First-principles data

| Formula | Symmetry | System | Theory | Remark | Result |
|---|---|---|---|---|---|
| gas-phase reaction BH2OH → BHOH + H | - | - | optB88-vdW//PBE0-D3(BJ) | not checked against measurements | reaction enthalpy at 298 K 425.7 kJ/mol |
| polar orthorhombic (Pca21) HfO2 with Lu on 18.8% of the cation sites and compensating vacancies on 4.69% of the O sites | - | stress-free, one quasi-random Hf26Lu6O61 cell, uniform polarization reversal with the polar and spacer layers swapping roles | r2SCAN+rVV10 | this method missed its lab check; the polar phase is strongly distorted; a more distorted form of the stress-free polar phase is lower; real films switch at far lower fields | intrinsic coercive field from the path's steepest slope (forward) 10.4 MV/cm; intrinsic coercive field from the path's steepest slope (backward) 1.7 MV/cm |
| amorphous oxide of In and Ga in the atomic ratio 2:1 | - | O atom (bonded to 4 In; 3.69 Å from the defect) at interstitial H (charge -1; as H on metal; nearest metals In at 1.9 Å, In at 2.0 Å, In at 2.4 Å, Ga at 2.7 Å and Ga at 3.2 Å) | HSE06 on r2SCAN geometries | such values missed their lab check; a learned potential made the glass; usually not the lowest form at this charge | quadrupole coupling C_Q of ¹⁷O -2.63 MHz |
| monoclinic hafnium oxide | - | $\mathrm{O_{i}}$-$\mathrm{O_{i}}$ pair, most stable geometry for each charge state | DFT-r2SCAN | the supercell may bias an open shell's anisotropy; not checked against measurements | lowest principal value of the elastic dipole (positive if it expands the crystal) (charge +1, Fermi level at the valence band top) 6.6 eV; middle principal value of the elastic dipole (positive if it expands the crystal) (charge +1, Fermi level at the valence band top) 14.5 eV; highest principal value of the elastic dipole (positive if it expands the crystal) (charge +1, Fermi level at the valence band top) 15.9 eV |
| the gas-phase dissociative electron attachment e⁻ + InCl2(NHtBu) → InCl2⁻ + NHtBu | - | - | ωB97M-V//ωB97X-D3(BJ) | not checked against measurements | thermochemical threshold energy at 0 K -0.56 eV |
| near-interface V_O, monoclinic HfO$_{2}$(001) on amorphous SiO$_{2}$ | - | 0.8 Å into the monoclinic HfO2 from interface 2, total charge +1, reaction: H in the O vacancy → the vacancy + H on a nearby anion | r2SCAN + transition-state theory with a kT/h prefactor | one path at one site in one model; not checked against measurements | log10 of the zero-point-corrected forward rate per second (at 125 °C) -16.4; log10 of the zero-point-corrected forward rate per second (at 400 °C) -4.2 |
| the reaction MoO2Br2* → MoO2Br* + Br* on Mo/N-terminated β-Mo2N(001) | - | - | harmonic transition-state theory on optB88-vdW//rev-vdW-DF2 | the same calculation in rev-vdW-DF2 missed its lab check on barriers; it probably has a faster way to split | log10 of the forward rate constant in s⁻¹ (200 °C) 10.9; log10 of the forward rate constant in s⁻¹ (300 °C) 11.2; log10 of the forward rate constant in s⁻¹ (400 °C) 11.4; log10 of the backward rate constant in s⁻¹ (300 °C, per site at unit coverages) 11.3; log10 of the reaction probability per collision from the gas (300 °C) 0.0 |
| InGaZnO4 | P2/m | Sn on In's site next to a vacancy of O, with its cations ordered, on the In site with 6 O neighbours at a mean 2.19 Å and the O site with 1 Ga + 3 In neighbours at a mean 2.15 Å, net spin 0 μB at charge +3 and 1 μB at charge +2, in a metastable form at charge +2 | HISS | one charge is never the lowest (negative U); the pair isn't bound at some charges; one vibration describes it poorly; from an extrapolated curve; such barriers missed their lab check, and real ones can be far lower | classical capture barrier from the configuration-coordinate curves (electron capture at charge +3) 0.02 eV; Marcus capture barrier (electron capture at charge +3) 0.02 eV; Marcus capture barrier (hole capture at charge +2) 0.79 eV |
| pristine bixbyite In$_{2}$O$_{3}$(111) surface | - | reaction In(hfac)3* + 3 H* (on O) → In vacancy holding 3 H + In(hfac)3(g) at a top In atom (originally bonded to 5 O), surface unit cell of 1.78 nm² | HSE06-D3(BJ)//r2SCAN+rVV10 | not checked against measurements; a state may be metastable; crowded by its periodic images | desorption energy of the etch product 3.48 eV |
| gas-phase reaction GeCl3(OEt) → GeCl2(OEt) + Cl | - | - | a collision-limit estimate on CCSD(T)//PBE0-D3(BJ) | not checked against measurements | log10 of an upper bound on the high-pressure rate constant in s⁻¹ (200 °C) -24.7; log10 of an upper bound on the high-pressure rate constant in s⁻¹ (300 °C) -17.3; log10 of an upper bound on the high-pressure rate constant in s⁻¹ (400 °C) -12.2 |
| cubic diamond (carbon) | - | $\mathrm{F_{C}}$, neutral charge state, 1 unpaired electron, defect concentration 1 × 10²⁰ cm⁻³ | r2SCAN + T-matrix and Boltzmann transport | this method missed its lab check; leaves out scattering by the defect's spin or reorientation | mean phonon-defect scattering rate from the force-constant change alone (4 THz) 0.49 ns⁻¹; mean phonon-defect scattering rate from the force-constant change alone (6 THz) 2.9 ns⁻¹; mean phonon-defect scattering rate from the force-constant change alone (8 THz) 13 ns⁻¹; mean phonon-defect scattering rate from the force-constant change alone (12 THz) 250 ns⁻¹; mean phonon-defect scattering rate from the force-constant change alone (16 THz) 140 ns⁻¹; mean phonon-defect scattering rate from the force-constant change alone (24 THz) 120 ns⁻¹ |
| silicon (111) surface, fully chlorine-terminated with one Cl per top Si atom, after adsorbing 3.5 Cl per nm² | - | reaction HCl(g) → Cl(surface) + 1/2 H2(g), surface unit cell of 1.15 nm² | HSE06//r2SCAN+rVV10 | r2SCAN+rVV10 missed its lab check on metals; a rebuilt layer, which a real surface needn't reach | mean reaction energy (from zero up to this coverage) 0.41 eV |
| reaction Ni(cyclo[CCHCHCHCH])(NO)* → Ni(NO)* + cyclo[CCHCHCHCH]* on Ni-terminated δ-Ni2Si(100) (axes b < a < c) | - | - | harmonic transition-state theory on optB88-vdW//rev-vdW-DF2 | the same calculation in rev-vdW-DF2 missed its lab check on barriers | log10 of the forward rate constant in s⁻¹ (200 °C) 6.2; log10 of the forward rate constant in s⁻¹ (300 °C) 7.4; log10 of the forward rate constant in s⁻¹ (400 °C) 8.2; log10 of the backward rate constant in s⁻¹ (300 °C, per site at unit coverages) 8.4 |
| the gas-phase dissociative electron attachment e⁻ + ZnCl2(NMe3) → ZnCl(NMe3)⁻ (as loosely held pieces) + Cl | - | - | r2SCAN-D4//ωB97X-D3(BJ) | not checked against measurements | thermochemical threshold energy at 0 K 3.18 eV |
| P substituting for Al at the Σ5 (310)[001] symmetric tilt grain boundary in CsCl-type NiAl | - | 1.29 solute atoms per nm² | RPBE | not checked against measurements | segregation energy from the same sort of site in bulk NiAl (negative if bound) (most stable site) -0.77 eV |
| titanium | P6$_{3}$/mmc | one boron atom captured by a single vacancy, B at a site neighboring 12 Ti | DFT-r2SCAN | - | Bader charge of B -1.74 e; Bader volume of B 18.4 Å³ |